Task: estimate the LDA result for anti-aligned bilayer PtS2 under interlayer sliding (initial stacking AbC AcB, final stacking AbC BaC) (1 GPa out-of-plane compression, bottom-to-top site notation, anions capitalized) (remark: not checked against measurements).
Answer: 2D elastic tensor component C11 of one layer 89.9 N/m and 2D elastic tensor component C12 of one layer 24.9 N/m